| Crystal | Space group | Case | Functional | Remark | Ionization potential [eV] | lab value |
|---|---|---|---|---|---|---|
| MgGeN2 | No. 156 | (11-20) slab, 9.6 Å film | PBEsol | - | 4.84 | - |
| GeSiO4 | P21/c | (001) surface, 4.7 Å film | PBE+D3 | - | 8.23 | - |
| CuPt-type InGaP2 | - | (11-20) slab, 4.0 Å film | LDA | - | 5.74 | - |
| MgCd2Se3 | No. 186 | (10-10) slab, 3.8 Å film | HSE06@PBE | - | 6.32 | - |
| InAlO3 | R3c | (11-20) surface, 10.3 Å film | optB88-vdW | - | 6.86 | - |
| HfTiO4 | No. 113 | (100) slab, 4.8 Å film | PBE | - | 7.78 | - |
| chalcopyrite ZnSiAs2 | - | (110) slab, 7.9 Å film | HSE03 | - | 5.39 | - |
| CNH6F | No. 160 | two-dimensional (2D) nanosheet, 2 layers | LDA | doubtful | 8.08 | - |
| rock-salt AgCl | No. 225 | (001) slab, 8.4 Å film | r2SCAN | - | 5.78 | AgCl (Fm-3m): ionisation energy 6 eV (photoemission threshold) |
| Ta2O5 | No. 59 | (010) slab, 6.6 Å film | PBE | - | 5.61 | - |
| GeSi5 | No. 44 | (010) slab, 5.8 Å film, hydrogen-capped | PBE | - | 4.73 | - |
| cubic K3Sb | Fm-3m | (110) surface, 8.9 Å film | PBE | - | 2.85 | K3Sb (phase not stated): ionisation energy 2.6 eV (film, effective photoemission threshold of photocathode) |
| In5GaTe6 | - | sheet | PBEsol | - | 5.48 | - |
| Zn2PBr | No. 160 | two-dimensional (2D) nanosheet, 3 layers | PBE+D2 | doubtful | 4.14 | - |
| c-Si | - | (110) slab, 17.4 Å film, hydrogen-capped | SCAN | - | 4.86 | - |
| hydrophilite (CaCl2) | - | (001) slab, 6.2 Å film | HSE06 | - | 7.42 | - |